SrP (P$\bar{6}$m2, hexagonal) | OFR2 | formation energy -1.1 eV/atom
Pb2CdSeS2 (C2/c) | DFT-r2SCAN | formation energy -0.7 eV/atom
ordered Zr$_{0.5}$Ti$_{0.5}$Te$_{3}$ (Pm, monoclinic) | optPBE-vdW | formation energy -0.6 eV/atom
Ca$_{2}$InO$_{3}$F (P4/nmm, tetragonal) | DFT-r2SCAN | formation energy -2.8 eV/atom
PbSn$_{3}$Se$_{4}$ (Cmmm, orthorhombic) | DFT (LDA) | formation energy -0.5 eV/atom
PbMg$_{4}$S$_{3}$Se$_{2}$ (C2/m, monoclinic) | PET-OMat-S (machine-learned potential) | formation energy -1.1 eV/atom
Sc$_{6}$Se$_{5}$S (P$\bar{6}$2m, hexagonal) | DFT-HSE06 | formation energy -1.8 eV/atom
BiIn$_{3}$Te$_{6}$ (R3m, rhombohedral) | optB88-vdW (remark: doubtful: it includes the strain energy of another functional's geometry) | formation energy -0.2 eV/atom